Simulation summary

We ran Boltzmann equation in r²SCAN+rVV10 on KGe3As3 in Pnma (temperature: 30) and found that its average lattice thermal conductivity at 30 K from the Boltzmann transport equation with r2SCAN is 41.53 W m⁻¹ K⁻¹, its lowest directional κ_L at 30 K (r2SCAN, phonon BTE) is 6.77 W m⁻¹ K⁻¹, its r2SCAN Boltzmann-transport lattice thermal conductivity anisotropy (highest/lowest direction) at 30 K is 13.72, its mean relative spectral width of the phonon modes at 30 K from Boltzmann transport theory at the r²SCAN level is 0.06 % and its proportion of κ_L due to wave-like phonon tunnelling at 30 K (Boltzmann equation, r2SCAN) is 0.04 %.